DFT results

Q: What does r2SCAN+rVV10 give for La6GeS5 [C2/m]?
A: The stiffness matrix element C44 is 66.6 GPa, the stiffness matrix element C55 is 66.3 GPa, the stiffness matrix element C66 is 46.7 GPa, the stiffness matrix element C15 is -27.4 GPa, the stiffness matrix element C25 is 27.1 GPa and the stiffness matrix element C35 is 0.1 GPa.